KSr2Cr4P4 (space group C2/m) / r2SCAN+rVV10 / net magnetic moment μ: 0.0 μB per atom
NiZn3 (space group Cm) / DFT-r2SCAN / net magnetic moment μ: 0.0 μB per atom
Ag2Hg2SiTeS4 (space group P21) / DFT-r2SCAN / net magnetic moment μ: 0.0 μB per atom
Li2Ag4Ca3Mg3F18 (space group P4/mmm) / r2SCAN+rVV10 / net magnetic moment μ: 0.0 μB per atom
Ta3SbO9 (space group Pnma) / DFT-r2SCAN / net magnetic moment μ: 0.0 μB per atom
Co5Ni2Pt5 (space group P21/m) / DFT-r2SCAN / net magnetic moment μ: 1.2 μB per atom
LiCo2Ge (space group Fm-3m) / DFT-r2SCAN / net magnetic moment μ: 0.0 μB per atom
NbSiP (space group Pnma) / DFT-r2SCAN / net magnetic moment μ: 0.0 μB per atom
zinc metaarsenite (space group P42/mbc) / DFT-r2SCAN / net magnetic moment μ: 0.0 μB per atom
MgSnSe2 (space group Pnma) / r2SCAN+rVV10 / net magnetic moment μ: 0.0 μB per atom
Ir7As5Te2Se9 (space group P1) / r2SCAN+rVV10 / net magnetic moment μ: 0.0 μB per atom
PaO2(OH)·3H2O (space group P-1) / r2SCAN+rVV10 / net magnetic moment μ: 0.0 μB per atom
CsVN2 (space group Fd-3m) / r2SCAN+rVV10 / net magnetic moment μ: 0.0 μB per atom
MgInSbTe (space group Pmn21) / r2SCAN+rVV10 / net magnetic moment μ: 0.0 μB per atom
PbGeO3 (space group R-3) / DFT-r2SCAN / net magnetic moment μ: 0.0 μB per atom
Li2SnI4 (space group R-3m) / r2SCAN+rVV10 / net magnetic moment μ: 0.0 μB per atom
V14SiCH3Se28 (space group P3) / r2SCAN+rVV10 (remark: the magnetic order is undecided) / net magnetic moment μ: 0.4 μB per atom
NaHf4Cu2Si4As2Te2Cl (space group I4/mmm) / r2SCAN+rVV10 / net magnetic moment μ: 0.0 μB per atom
Ga2Ge2O7 (space group Fd-3m) / DFT-PBEsol / net magnetic moment μ: 0.0 μB per atom
Mn5FeCr6N12 (space group Cm) / DFT-r2SCAN / net magnetic moment μ: 0.0 μB per atom
ZnAl3SnAs5 (space group C222) / DFT-r2SCAN / net magnetic moment μ: 0.0 μB per atom
Co5Al4Si6 (space group R-3m) / DFT-r2SCAN / net magnetic moment μ: 0.0 μB per atom
CsRh4Pd6Zn4As4 (space group Cmmm) / r2SCAN+rVV10 / net magnetic moment μ: 0.0 μB per atom
Ba2Be2O3Te (space group R32) / DFT-HSE06 / net magnetic moment μ: 0.0 μB per atom